First-principles data

## CsBiSnBr6 (P312, no. 149)
HSE06 results
calculated electronic band gap: 3.20 eV

## CaRu2O6 (Pnma, no. 62)
HSE06 results
calculated electronic band gap: 1.43 eV

## LaCdNpO6 (P-31c)
r2SCAN results
calculated electronic band gap: 1.24 eV

## Pu2O3 (Ia-3)
HSE06 results
calculated electronic band gap: 1.30 eV

## CaAg2InF8 (P2/m, no. 10)
r2SCAN results
calculated electronic band gap: 0.00 eV

## Zr3Ni4As4 (I-42m, no. 121)
HSE06 results
calculated electronic band gap: 0.86 eV

## Li2BeBr4 (I-42m, no. 121)
r²SCAN+rVV10 results
calculated electronic band gap: 5.76 eV

## Ca3Ag2Au9 (Immm, no. 71)
r2SCAN results
calculated electronic band gap: 0.00 eV

## MgAu2F8 (I-4, no. 82)
HSE06 results
calculated electronic band gap: 4.37 eV

## K2Se2O5 (P1)
HSE06 results
calculated electronic band gap: 4.87 eV

## UCr2Al20 (Fd-3m, no. 227)
r2SCAN results
calculated electronic band gap: 0.00 eV

## Mg3Zn5Ga2 (C2/c)
r2SCAN results
calculated electronic band gap: 0.00 eV